Computed values

Crystal & Case & Method & Remark & Result \\
\hline
stack of pseudomorphic GaP on Si(001) & interface 2 & HISS & not checked against measurements & conduction band offset (CBM of GaP less that of Si) 0.31 eV \\
single-layer InSe stacked on polar single-layer Al$_2$Te$_3$ with the α-In$_2$Se$_3$ structure & 1×1 on 1×1 cells, the polar layer strained to fit, the polar layer's dipole towards InSe, which lies on its fourfold side & optB86b-vdW & not checked against measurements; rough, as the gap is nearly or fully closed & energy of the InSe conduction band minimum minus that of the polar layer -0.883 eV; vacuum-aligned CBM of InSe (vacuum reference below the polar layer) -5.496 eV \\